Simulation summary

formula & functional & remark & result \\
\hline
(NH$_2$)_Te in free-standing monolayer 2H-MoTe$_2$ & rev-vdW-DF2 & a lower bound, as the guest's own compounds aren't counted; not checked against measurements & neutral formation energy, Mo-rich, with N from N$_2$ gas and H from H$_2$ gas 0.22 eV; neutral formation energy, Te-rich, with N from N$_2$ gas and H from H$_2$ gas 0.49 eV \\
adjacent Nb-on-W and Cl-on-S substitution pair in suspended monolayer 2H-WS$_2$ & HSE06 hybrid DFT & a lower bound, as the guest's own compounds aren't counted; not checked against measurements & neutral defect formation energy under W-rich conditions (Nb referenced to bcc Nb, Cl to Cl$_2$ gas) -2.29 eV; neutral defect formation energy under S-rich conditions (Nb referenced to bcc Nb, Cl to Cl$_2$ gas) -3.66 eV \\